Simulation summary

We ran HSE06 on r2SCAN geometries on a Zn atom (bonded to 4 O at 1.90 to 1.97 Å) in amorphous InGaZnO4 cooled from the melt at 3 K/ps (melt-quench model no. 2, without defects) (remark: such values missed their lab check; a learned potential made the glass) and found that its ⁶⁷Zn quadrupole coupling constant (C_Q) is -14.4 MHz.
When a Zn atom (neighbours O at 1.94, 1.98 and 2.11 Å; H at 1.63 Å; nearest metal Ga at 3.00 Å; 1.63 Å from the defect) at an O vacancy holding one H (charge -1; as H on metal; the missing O was bonded to 1 In, 1 Ga and 2 Zn; nearest metals Ga at 1.5 Å, Zn at 1.9 Å, Zn at 2.6 Å, In at 2.7 Å and Ga at 3.6 Å) in amorphous InGaZnO_x (In/Ga/Zn molar ratio 1/3/2) is calculated with HSE06 on r2SCAN geometries (remark: such values missed their lab check; a learned potential made the glass; it may ionize in a larger cell; metals trap two of the electrons, and in HSE06 such forms are almost never as stable as charge +1), the ⁶⁷Zn quadrupole coupling constant (C_Q) is -22.5 MHz and the quadrupole asymmetry parameter η is 0.29.
When a Zn atom (bonded to 5 O; 3.82 Å from the defect) at an O vacancy (charge 0; the missing O was bonded to 2 Ga and 1 Zn; nearest metals Ga at 1.4 Å, Ga at 1.6 Å, Zn at 1.7 Å, Ga at 3.1 Å and Ga at 3.5 Å) in amorphous InGaZnO_x (In/Ga/Zn molar ratio 1/1/4) is calculated with r2SCAN (remark: such values missed their lab check; a learned potential made the glass), the ⁶⁷Zn quadrupole coupling constant (C_Q) is 29.1 MHz and the quadrupole asymmetry parameter η is 0.88.
When a Zn atom (bonded to 4 O; 3.98 Å from the defect) at an O vacancy holding one H (charge -1; as H on metal; the missing O was bonded to 1 In and 3 Zn; nearest metals Zn at 2.0 Å, Zn at 2.1 Å, Zn at 2.4 Å, In at 2.5 Å and Zn at 3.1 Å) in a-InZnO (In:Zn = 1:3) is calculated with HSE06 on r2SCAN geometries (remark: such values missed their lab check; a learned potential made the glass; it may ionize in a larger cell; metals trap two of the electrons, and in HSE06 such forms are almost never as stable as charge +1; includes a lasting rearrangement of the glass), the ⁶⁷Zn quadrupole coupling constant (C_Q) is 24.8 MHz.